Formula, Space group, System, Theory, Remark, Result
ScSCl, Pmmn, -, evGW0@PBEsol, -, calculated energy gap 4.1 eV
Fe5Pt2Pd2Ni, P4mm, -, DFT-r2SCAN, -, magnetic moment 1.8 μB/atom
B7P2As3Sb2, R3m, "C-for-B substitution (next to 1 As and 3 P), substituted fraction x = 1/28", DFT-r2SCAN, -, ΔE_sub 3.0 eV
cubic perovskite SrFeO3, Pm-3m, "Cu substituting for Fe, 1 in 8", DFT-PBEsol, doubtful, DOS spin polarization near E_F -22.11 %
SrMg6Zn4, P-6m2, "Ca substituting for Mg (12-fold site), 1 in 18", HSE03, -, average DOS within approximately ±0.4 eV of the Fermi level 0.368 states/eV per atom
Hf2CSi, P63/mmc, "neutral Hf vacancy, 32-atom supercell", SOGGA, -, average DOS within approximately ±0.4 eV of the Fermi level 0.303 states/eV per atom
TiTa2Si2, P4/mbm, "(100) surface, thickness t = 13.2 Å", r²SCAN+SOC, doubtful: it includes the strain energy of another functional's geometry, specific surface energy 3.0 J/m^2
Ga8N3P3Sb2, Cm, -, DFT-HSE06, -, average DOS within approximately ±0.4 eV of the Fermi level 0.067 states/eV per atom
Ba2YO3F, P4/nmm, "Ca-for-Ba substitution (5-fold site), substituted fraction x = 1/8", DFT-r2SCAN, -, ΔE_sub 0.3 eV
TaNi4P2, P42/mnm, "neutral P vacancy, 28-atom cell, from the pure elements", DFT-r2SCAN, -, formation energy 3.5 eV
MnRhTe, F-43m, "(110) surface, thickness t = 6.4 Å", HSEsol, -, workfunction 4.5 eV
MgGaAlS3Te, P1, -, DFT-r2SCAN, -, electron effective mass m* 0.32 m₀
Hf2TiNbSi8, C222, "neutral Nb antisite on the Hf site, supercell size: 36 atoms, reference: pure elements", r²SCAN+SOC, doubtful: it includes the strain energy of another functional's geometry, formation energy -0.2 eV
ordered Cd0.125Zn0.875O, P3m1, "La-for-Cd substitution, substituted fraction x = 1/4", optB88-vdW, -, calculated gap between the highest occupied and lowest unoccupied levels 0.000 eV
NaMg2AlS4, I-42m, "In-for-Al substitution, substituted fraction x = 1/8", DSH, -, calculated largest gap near E_F 5.406 eV; calculated gap between the highest occupied and lowest unoccupied levels 5.406 eV
InGa5P3As3, Pmm2, "Sn substituting for As (site 1 of 2), 1 in 6", DFT-r2SCAN, -, ΔE_sub 1.9 eV